Task: estimate the r2SCAN+rVV10 result for an isolated slab with 5 metal-atom layers built from bulk P21/c Hf₀.₅Zr₀.₅O₂ in the (111) orientation (Hf planes alternating with Zr planes, each surface with 4 excess O bound as peroxo species per 49 Å² cell) (remark: not checked against measurements).
Answer: mean bond length of peroxide O bound to 2 cations (at the face with the lower vacuum level) 2.19 Å, mean Bader charge of peroxide O bound to 2 cations (at the face with the lower vacuum level) -0.66 e, mean bond length of peroxide O bound to 3 cations (at the face with the lower vacuum level) 2.24 Å and mean Bader charge of peroxide O bound to 3 cations (at the face with the lower vacuum level) -0.77 e

Q: What does ωB97X-D3(BJ) give for the post-abstraction complex for MoCl₅ + CH₃ → MoCl₄ + CH₃Cl (gas phase) (2S+1 = 3)?
A: The Mo-Cl internuclear distance for the bond broken in going from reactants to products is 2.65 Å, the Mayer bond order (MBO) of the Mo–Cl bond cleaved during the reaction is 0.38, the d(C–Cl) for the bond formed by the reaction is 1.78 Å and the Mayer bond order of the new C–Cl bond made by the reaction is 0.91.

Task: estimate the DLPNO-CCSD(T)/CBS//B3LYP-D4 plus ωB97M-V/SMD solvation result for the aqueous cleavage of the Si-C bond of Si(OH)3-CH2NH2 (a cluster model of a low-k film, as made or after a plasma) by HF2⁻ (extra explicit waters: 3, etchant: 1 M, mechanism: associative) (remark: this method missed its lab check; the change with temperature is unreliable; B3LYP-D4 and ωB97M-V disagree, so the saddle may be misplaced).
Answer: log10 of the pseudo-first-order Eyring rate constant per bond in s⁻¹ at 80 °C and 1 mol/L etchant -2.7

Task: estimate the HSE06 on r2SCAN geometries result for an O atom (bonded to 4 In at 2.12 to 2.38 Å) in amorphous mixed oxide of indium, gallium and zinc in the atomic proportions 10:1:1 (sample 1, generated by quenching, no defect introduced) (remark: such values missed their lab check; a learned potential made the glass).
Answer: oxygen-17 quadrupolar coupling C_Q 3.78 MHz

Q: What does scalar-relativistic r2SCAN give for a single gas-phase pair of neutral Ne and Sr atoms (lowest electronic state found, unrestricted calculation)?
A: The number of excess majority-spin electrons at a distance of 3 Å is 0.00, the number of excess majority-spin electrons at a distance of 3.25 Å is 0.00 and the number of excess majority-spin electrons at a distance of 3.5 Å is 0.00.

Q: What does r2SCAN give for the Ga vacancy (VGa) in InGaZnO₄ in P2/m, no. 10 (cation-ordered cell, M = 1 μB at charge -2, M = 0 μB at charge -3) (remark: one charge is never the lowest (negative U); the same atoms are lower as another defect; less sure for a partly filled level; from an extrapolated curve; such barriers missed their lab check, and real ones can be far lower)?
A: The classical h⁺ capture barrier (CCD curve crossing, q_initial = -3) is 0.25 eV.

Task: estimate the HSE06 result for interstitial O near the interface of HfO₂/SiO₂ on Si(001) (0.6 Å into the Si from interface 1, the upper (001) face of Si against SiO2, bonded to 2 Si at charge 0, bonded to 2 Si at charge -2, Fermi level at the VBM of Si, against O2 molecules) (remark: one site in one model; not converged with the cell's size; not checked against measurements).
Answer: formation energy, charge state 0 -4.43 eV

Task: estimate the r2SCAN result for an In atom (bonded to 5 O; to 6 O without the defect; 3.42 Å from the defect) at interstitial H (charge +1; as a hydroxyl; nearest metals In at 2.6 Å, In at 2.6 Å, In at 2.7 Å, Ga at 2.8 Å and Ga at 2.9 Å) in amorphous mixed oxide of indium, gallium and zinc in the atomic proportions 3:1:2 (remark: not checked against measurements; a learned potential made the glass; without the cell's charged background, about 0.2 eV higher per unit of positive charge; with the core hole its sign may differ).
Answer: initial-state indium 1s core-electron binding energy minus its mean value in the film without defects 0.19 eV and In 1s binding energy shift without final-state effects, relative to the same atom in the absence of the defect 0.00 eV

Q: What does HSE06 give for a Co interstitial (Coᵢ) in rutile TiO₂ (remark: a lower state may be missing; less sure for a partly filled d or f shell; the host's gap is unsure; this method missed its lab check)?
A: The (4+/3+) level relative to the valence band maximum is 0.68 eV, the (4+/3+) level's depth below the conduction band minimum is 2.73 eV, the (3+/2+) level relative to the valence band maximum is 2.10 eV, the (3+/2+) level's depth below the conduction band minimum is 1.31 eV, the (2+/+) level relative to the valence band maximum is 3.10 eV and the (2+/+) level's depth below the conduction band minimum is 0.31 eV.

Q: What does r2SCAN with HSE06 band edges give for Cr on Zn's site in wurtzite ZnO in P63mc (remark: this method missed its lab check on levels)?
A: The 0–0 transition energy for hole capture starting from charge state +1 is 1.78 eV, the relaxation energy E_rel (hole capture, initial charge +1) is 0.96 eV, the ⟨ħω⟩ (h⁺ capture, initial q = +1) is 64 meV, the lower bound to the Huang-Rhys S factor for hole capture at a centre in charge state +1 is 15.0, the classical hole capture barrier (q = +1) is 0.17 eV and the 300 K emission peak width (FWHM) for capture of a VBM hole by the +1 charge state is 0.64 eV.

Q: What does scalar-relativistic ωB97M-V give for a single gas-phase pair of neutral Li and Al atoms (pair energy minus the sum of the isolated-atom energies, lowest state found) (remark: not checked against measurements)?
A: The energy relative to the separated atoms at R = 2 Å is 0.243 eV and the energy relative to the separated atoms at R = 2.2 Å is -0.337 eV.

Task: estimate the r2SCAN result for an O atom (bonded to 1 Ga and 3 Zn; 3.40 Å from the defect) at interstitial H (charge +1; as a hydroxyl; nearest metals Zn at 2.3 Å, Zn at 2.4 Å, Zn at 2.5 Å, Zn at 2.7 Å and Zn at 3.0 Å) in amorphous oxide of Ga and Zn in the atomic ratio 1:5 (remark: not checked against measurements; a learned potential made the glass; without the cell's charged background, about 0.2 eV higher per unit of positive charge; with the core hole its sign may differ).
Answer: initial-state oxygen 1s core-electron binding energy minus its mean value in the film without defects 0.60 eV and O 1s binding energy shift without final-state effects, relative to the same atom in the absence of the defect 0.06 eV

Task: estimate the PBE0-D3(BJ)/SMD//B3LYP-D4 with 12 explicit outer waters result for the complexation of [VO₂Cl(H₂O)₃] by Cl⁻ in water that consumes H⁺ and yields [VOCl₂(OH)(H₂O)₂] plus H₂O (remark: not checked against measurements, and ωB97M-V/SMD's mean absolute error on binding constants is 1.8 log units; a species may have a lower form).
Answer: log_10 K (25 °C) -3.3

Task: estimate the r2SCAN result for S replacing Si at the commensurate interface of B20 CoSi(001) with O-terminated α-quartz SiO₂(0001) (most compressed Si site, solute density 1/1.54 nm⁻², coincidence cell 8:7, twist 0°, ε(SiO₂) = 2.9%, 1.8%) (remark: not checked against measurements; an idealized interface, with no sites tried inside the SiO2; the partner has distorted; the host has moments that may be an artifact; the interface was relaxed in a higher electronic state).
Answer: energy change on moving the solute from a substitutional site in bulk CoSi to the segregation site -0.76 eV

Task: estimate the HSE06 on r2SCAN geometries result for a Zn atom (bonded to 4 O; 3.09 Å from the defect) at interstitial H (charge +1; as a hydroxyl; nearest metals Zn at 2.3 Å, In at 2.7 Å, Zn at 2.7 Å, Zn at 2.8 Å and In at 2.8 Å) in amorphous oxide of In and Zn in the atomic ratio 1:3 (remark: such values missed their lab check; a learned potential made the glass).
Answer: ⁶⁷Zn quadrupolar coupling constant C_Q 26.8 MHz

Q: What does RPBE + transition-state theory with r2SCAN vibrations give for the Si vacancy on the Ni/Si-terminated (010) surface of MnP-type NiSi (unreconstructed) (remark: the same calculation in r2SCAN missed its lab check on pure metals' adatoms; its lowest form is 2 × Si vacancy plus Si on Ni's site plus Ni adatom; a lower form of the defect may exist; this ideal face wouldn't be stable in equilibrium)?
A: The log10 of the defect diffusivity perpendicular to [100] in cm²/s at 300 °C is -9.2, the log10 of the surface mass-transport diffusivity δD (cm³/s) at 100 °C across [100], stoichiometric crystal is -29.7, the log10 of the surface mass-transport diffusivity δD (cm³/s) at 300 °C across [100], stoichiometric crystal is -22.4 and the log10 of the surface mass-transport diffusivity δD (cm³/s) at 400 °C across [100], stoichiometric crystal is -20.4.